HSE predicts that a N(O)-Ta(Hf) pair in hafnium zirconate (space group Pc) (polar orthorhombic phase, Hf and Zr in alternate (001) planes, charge -1, spin 1/2, on the O site with 2 Hf and 2 Zr at a mean 2.19 Å, about C1 symmetry, nucleus: Ta with 1 N at 2.03 Å and 6 O at 2.06 to 2.35 Å, part of the defect and with the most spin) (remark: transition-metal guests' couplings missed their lab check; the orbital term is left out, and may be large; the isotropic part lacks core polarization; in a test radical the isotropic part was over 25% off the all-electron value) has a dipolar hyperfine coupling constant of ¹⁸¹Ta (T in A∥ = a_iso + 2T) of -60.4 MHz.